Simulation summary

r²SCAN predicts that a P_O center in baddeleyite-type HfO₂ (O site with 3 Hf ligands, mean bond length 2.08 Å, net spin moment 1 μB when the charge is +2 and 0 μB when it is +1, metastable geometry at charge +1) (remark: it has rearranged away from the named sites; one charge is never the lowest (negative U); such values missed their lab check) has a relaxation energy in charge state +2, from the equilibrium geometry of charge state +1 of 0.91 eV, a Huang-Rhys parameter for charge state +2, from the relaxed geometry of charge state +1 of 23, an accepting-mode phonon energy ħΩ for charge state +2, along the +2/+1 configuration coordinate of 31 meV, a relaxation energy in charge state +1, from the equilibrium geometry of charge state +2 of 0.93 eV, a Huang-Rhys parameter for charge state +1, from the relaxed geometry of charge state +2 of 24 and an accepting-mode phonon energy ħΩ for charge state +1, along the +2/+1 configuration coordinate of 32 meV.
HSE predicts that a Taᵢ center in zinc-blende GeSi (No. 216) (remark: a lower state may be missing; this method missed its lab check on levels) has a luminescence band width at 300 K for capture of an electron by the defect with charge +1 of 0.20 eV.